* monoclinic NaLiCeSe3 (P21/m, #11): r2SCAN+rVV10 DOS effective mass md* of the conduction band 29 m₀, conduction band effective density of states Nc at 300 K 4e+21 cm^-3, energy distance from the lowest conduction band to the next 0.00 eV, mh* 2.0 m₀, density-of-states mass md* for holes 5.8 m₀, effective valence band density of states (300 K) 3.5e+20 cm^-3
* monoclinic Ti3TaMn (C2/m, #12): r²SCAN titanium 3d occupation number per atom 2.9, centroid of the occupied Ti 3d PDOS (EF = 0) -1.48 eV, tantalum 5d occupation number per atom 4.1, centroid of the occupied Ta 5d PDOS (EF = 0) -1.96 eV, manganese 3d occupation number per atom 6.0, centroid of the occupied Mn 3d PDOS (EF = 0) -1.56 eV